Calculated properties

methyl-functionalized amorphous SiO2 (model of SiOCH) with 2.8 Si-CH3/nm² and 1.4 OH/nm², reaction C6H15Si* + H2 → C6H16Si + H* at a full inhibitor layer of butyl(dimethylamino)dimethylsilane (bound by SiMe2(nBu)(NMe2) + H* → SiC6H15* + C2H7N; 0.7 per nm²), surface cell area 1.45 nm², p = 10 Pa | transition-state theory on optB88-vdW//r2SCAN+rVV10 (remark: r2SCAN+rVV10 missed its lab check on layers' densities and losses; one patch of a glass that a learned potential made; the slab may have a lower form) | Arrhenius activation energy for reaction from the adsorbed state (250 °C) 2.56 eV | log10(k/s⁻¹) from the adsorbed state at 250 °C -16.5 | common logarithm of the rate coefficient for the reverse process (per second) at 250 °C -1.1 | Arrhenius-form activation energy for release of the gaseous product from the surface at 250 °C 0.70 eV | log10 k in s⁻¹ for the product desorption step at 250 °C 10.8 | decadic logarithm of the reaction probability per incident molecule at 250 °C -27.4
amorphous Si3N4 with 4.3 NH2 and 4.3 NH per nm², reaction N-H* + HBpin → N-B(pin)* + H2 (HBpin = pinacolborane), 1.16 nm² cell, gas at 10 Pa | transition-state theory on r2SCAN+rVV10 (remark: this method missed its lab check on sticking probabilities; its edge-sharing tetrahedra may be unusually reactive; one patch of a glass that a learned potential made; the slab has a lower form) | Arrhenius activation energy for reaction from the adsorbed state (250 °C) 0.86 eV | log10 of the prefactor of the reaction from the adsorbed state in s⁻¹ at 250 °C 12.4 | log10(k/s⁻¹) from the adsorbed state at 250 °C 4.1 | common logarithm of the rate coefficient for the reverse process (per second) at 250 °C -3.0 | decadic logarithm of the reaction probability per incident molecule at 250 °C -6.2
amorphous Al2O3 with 7.2 OH per nm², reaction O-H* + Mo(NMe2)4 → O-Mo(NMe2)3* + HNMe2 (Mo(NMe2)4 = tetrakis(dimethylamido)molybdenum) at a full inhibitor layer of acetylacetone (enol) (bound by Hacac + OH* → C5H7O2* + H2O; 3.6 per nm²), 1.11 nm² cell, gas at 10 Pa | transition-state theory on r2SCAN+rVV10 (remark: not checked against measurements; a surface atom is drawn up, over an unknown barrier; an unconfirmed saddle; one patch of a glass that a learned potential made; the slab has a lower form; with estimated vibrations) | Arrhenius activation energy for reaction from the adsorbed state (250 °C) 3.09 eV | log10 of the prefactor of the reaction from the adsorbed state in s⁻¹ at 250 °C 9.4 | log10(k/s⁻¹) from the adsorbed state at 250 °C -20.4 | common logarithm of the rate coefficient for the reverse process (per second) at 250 °C 2.4 | decadic logarithm of the reaction probability per incident molecule at 250 °C -34.0